Calculated properties

When Hf4CN3 [Cmmm] (under uniaxial strain of +3% in the [100] direction, other dimensions fixed) is calculated with PBEsol, the density of states within about 0.2 eV of the Fermi level is 0.255 states/eV per atom, the energy relative to the unstrained cell is 15.89 meV/atom and the uniaxial stress, positive in tension is 14.25 GPa.
We ran r²SCAN+D3(BJ) on NbMoS4 [P-3m1] (+0.8% equibiaxial strain in (0001)) (remark: doubtful: the average over energy may be far from the value at the Fermi level itself, and can even change the other way) and found that its density of states within about 0.4 eV of the Fermi level is 0.344 states/eV per atom.
We ran PBE0 on Cd3S2Se [P3m1] (pressurized to 3 GPa) and found that its calculated smallest direct gap is 2.557 eV.
When TiCo2Bi [Fm-3m] is calculated with PET-OMat-S (machine-learned potential), the lowest optical phonon at the zone centre (negative if imaginary) is 92.96 cm⁻¹.
When NbWTi2O8 [Cm] is calculated with r2SCAN, the volume is 11.8 Å³/atom.
When BeZn3S4 [P3m1] is calculated with SevenNet-0 (machine-learned potential), the volume is 18.9 Å³/atom.
When ScSbSeTe2 [P21/m] (-4.5% equibiaxial strain in (001)) is calculated with PET-OMAD-S+D3(BJ) (machine-learned potential), the energy relative to the unstrained cell is 26.14 meV/atom and the mean in-plane stress, positive in tension is -3.636 GPa.
We ran PBE on LaAuTi2O6 [P4/mmm] and found that its lowest optical phonon at the zone centre (negative if imaginary) is -78.26 cm⁻¹.